First-principles data

Crystal; Symmetry; Theory; Lowest optical phonon at the zone centre (negative if imaginary) [cm⁻¹]; Resistivity from phonons at 300 K (in the basal plane) [μΩ cm]; Resistivity from phonons at 300 K (along c) [μΩ cm]; Electron-phonon coupling constant λ; Electrons' mean free path at 300 K [nm]
trigonal ZrNbN (zirconium niobium nitride); P3m1, #156; DFT-PBEsol; 140.8; 38.22; 25.73; 0.236; 9.487